DFT results

Within LDA (VWN), NaLiSrSiO4 [I-4] (remark: doubtful: it includes the strain energy of another functional's geometry) is found to have an energy of mixing from Li2SrSiO4 and Na2SrSiO4 in the I-42m structure of -14.36 meV/atom.